monoclinic ZrO2 (P21/c), Ba on Zr's site / DD-RSH-CAM / Δr(Ba) from the lattice site, q = +2: 0.65 angstrom